Calculated properties

TlScO2 (R-3m) by DFT-HSE06 → computed Eg 1.4 eV
NiYSb (F-43m, no. 216) by DFT-r2SCAN → formation energy per atom -1.0 eV/atom
AuAgS2 (P21/c, no. 14) by DFT-r2SCAN → ρ 7.48 g/cm3, energy above the lowest-energy combination of other phases 24 meV atom⁻¹, cohesive energy per atom 3.15 eV/atom
WS2, doped with 10^19.7 cm⁻³ Nb, grown at 900 °C with anion share 0.6 by VASP (PBEsol with hybrid band edges) → log10 p (cm^-3) 18.52, acceptor level measured from the valence-band edge 0.186 eV, supersaturation expressed as a chemical potential difference -0.389 eV
MgZnSe2 on Ga3InAs4 at +0% strain, anion first by VASP (LAK) (remark: positive if it keeps its carrier in the second material) → valence band offset (VBO) 0.990 eV, conduction band discontinuity 0.872 eV
LaIr2Sn2 (P4/nmm) by DFT-r2SCAN → atomic volume 22 Å³/atom
Zr6N7 (C2/m, no. 12) by DFT-r2SCAN → magnetization M 0.0 Bohr magnetons per atom
Ag3O (P63/m) by DFT-r2SCAN → formation energy per atom 0.0 eV/atom
Si: the Si(001) surface with 2 Sn and 1 H added, structure d54dd6 by our DFT code (PBEsol) → total energy change from the initial state -0.66 eV
4H-SiC, doped with 10^20.4 cm⁻³ Al, grown at 2200 °C with anion share 1 and 10^−1 bar of hydrogen by our DFT code (r2SCAN) (remark: hydrogen from H2 or its compound with the anion, whichever gives it the lower chemical potential) → log10 p (cm^-3) 20.40, acceptor level measured from the valence-band edge 0.160 eV, base-10 logarithm of the compensating charge per cubic centimeter 16.39, supersaturation expressed as a chemical potential difference -0.253 eV
(1 0 0)-oriented RuNdSi2 surface (P21/m, no. 11) by RPBE (remark: on (100), nearest to Si) → DFT-RPBE N2 dissociation barrier starting from the gas-phase molecule 1.70 eV, dissociation barrier of adsorbed N2 (RPBE) 1.94 eV, ETS for N2 dissociation in RPBE 1.70 eV
TlHf (P-3m1, no. 164) by DFT-r2SCAN → ρ 12.75 g/cm3, cohesive energy per atom 4.13 eV/atom, DOS at EF 0.56 per eV per atom
NaAsSe2 (Cc, no. 9), interstitial H by the study of a defect (r2SCAN+rVV10, against HSE06's band edges) → formation energy of the defect with the Fermi level at mid-gap, under growth conditions that favour it 1.23 eV
BiPdMg (F-43m, no. 216) by r2SCAN+rVV10 → magnetization M 0.0 Bohr magnetons per atom
CaRaSbH (P4/nmm, no. 129) by r2SCAN+rVV10 → K0 34 GPa, G-modulus 22 GPa, modulus of elasticity 54 GPa
SnO:Li ([Li] = 10^17.5 cm⁻³, growth temperature 400 °C, anion share 1) by HSE (33% exact exchange) defect energies in mass action → log10 p (cm^-3) 17.48, supersaturation expressed as a chemical potential difference -0.234 eV
RhAlCu2O4 (R-3m, no. 166) by DFT-r2SCAN → magnetization M 0.0 Bohr magnetons per atom
C defect in Al48N48 (+1% strain) by HSE (32% exact exchange) → energy above the strain-free binary end members -2 meV per cation
K3SbO4 (P2/c, no. 13) by DFT-HSE06 → computed Eg 3.8 eV
Cs3RbH4 (Im-3m) by DFT-r2SCAN → r2SCAN electronic dielectric constant 3.35
LaPt (P-6m2) by r2SCAN+rVV10 → ρ 10.21 g/cm3, energy above the lowest-energy combination of other phases 269 meV atom⁻¹, cohesive energy per atom 6.14 eV/atom, DOS at EF 1.19 per eV per atom
BF(N1CC1)2 (temp. 400°C) by B3LYP-D3(BJ) saddle energies with OrbMol vibrations in transition-state theory and a hole-coating simulation → base-10 logarithm of the exposure in Pa·s needed to coat the hole 4.69, log10 of the fractional coverage of the slower surface -0.60
Zr4Si3Te5 (P-42m) by r2SCAN+D4 → ρ 6.26 g/cm3, DOS at EF 0.239 per eV per atom
Y2BrF5 (P21/c, no. 14), Br vacancy by r2SCAN+rVV10, against HSE06's band edges → donor level below the CBM 1.88 eV, energy of the defect's acceptor level (E_VBM = 0) 5.15 eV, ionisation energy of the defect's deepest level with respect to the closer band edge 1.88 eV